First-principles data

DFT (r2SCAN) predicts that CaPdAuGa2 [P4/nmm, tetragonal] has a magnitude of e²qQ/h at the Pd site of 46.1 MHz and a maximum palladium nuclear quadrupole resonance (NQR) frequency of 13.8 MHz.

DFT (r2SCAN) gives LaMgInSn [Pmmm, orthorhombic] a magnitude of e²qQ/h at the Mg site of 2.55 MHz, a maximum magnesium nuclear quadrupole resonance (NQR) frequency of 0.718 MHz, an electric field gradient V_zz at In of -14.2 ×10²¹ V/m², an EFG asymmetry (In) of 0.63, a magnitude of e²qQ/h at the In site of 264 MHz and a maximum indium nuclear quadrupole resonance (NQR) frequency of 42.6 MHz.

r²SCAN+rVV10 gives C18H28Cl4N4O10S2Zn [P-1, triclinic] a magnitude of e²qQ/h at the S site of 4.86 MHz and a maximum sulfur nuclear quadrupole resonance (NQR) frequency of 2.72 MHz.

DFT (r2SCAN) predicts that ScZrAg2 [P4mm, tetragonal] has a magnitude of e²qQ/h at the Zr site of 19.8 MHz and a maximum zirconium nuclear quadrupole resonance (NQR) frequency of 5.94 MHz.